First-principles data

compound & symmetry & case & lab value & theory & remark & result \\
\hline
zinc orthosilicate & Fd-3m & - & Zn2SiO4 (rhombohedral, R-3): size of the birefringence 0.02; Zn2SiO4 (willemite, R-3): refractive index 1.691 (at 589 nm) & r2SCAN+D3(BJ)-ATM & - & average high-frequency dielectric constant 3.645; directionally averaged long-wavelength refractive index 1.909; extraordinary minus ordinary refractive index 0.000 \\
BaMg2PtAu & I4mm & - & - & PBEsol & - & average DOS within approximately ±0.2 eV of the Fermi level 0.414 states/eV per atom; G_VRH 21.04 GPa; Young's modulus E in the Hill approximation 56.57 GPa; elastic tensor component C11 79.60 GPa; elastic tensor component C12 44.86 GPa; elastic tensor component C13 51.58 GPa \\
SmIrPt & Imma & on the lattice of LaIrPt & - & HSE06 & - & net spin moment 1.77 Bohr magnetons per atom \\
KHClI & Pm & at 2 GPa & - & HSE06 & - & average volume per atom 28.5 Å^3/atom \\
Mg3PtZn3Ge2 & P-62m & - & - & HISS & - & calculated energy gap 0.00 eV \\
Lu2TaBiO8 & C2 & - & - & HISS & - & calculated energy gap 3.68 eV \\
Ba2HfO4 & Pbam & - & - & SevenNet-l3i5 (machine-learned potential) & without LO-TO splitting & ω_max(Γ) 603 cm^-1 \\
Ag3Si & Pmm2 & - & - & PET-MAD-S 1.6 (machine-learned potential) & - & G_VRH 17.08 GPa; Young's modulus E in the Hill approximation 48.41 GPa; VRH Poisson's ratio 0.417; longitudinal wave velocity of the polycrystalline aggregate 3.700 km s⁻¹; speed of sound (shear waves, polycrystal) 1.397 km s⁻¹; Debye temperature (elastic) 184.7 K \\